Calculated properties

PBEsol run on TiMo2NbS8 [P3m1] (remark: doubtful: it includes the strain energy of another functional's geometry) finished: formation energy from the elements = -1.1 eV atom⁻¹
PBEsol run on PtNi3Ge2Si2 [Pm] finished: length of lattice vector a = 5.321 angstrom, b-axis lattice constant = 3.442 angstrom, lattice parameter c = 11.59 angstrom, density ρ = 8.957 g/cm³, average nearest-neighbor distance ⟨d_NN⟩ = 2.329 angstrom, conventional unit-cell parameter β = 90.14 deg